Simulation summary

formula  symmetry  case  functional  defect formation enthalpy ΔHf [eV]
In3AlP4  Pmm2  neutral P vacancy (next to 4 In), 32-atom cell, from the pure elements  GGA-PBE  2.45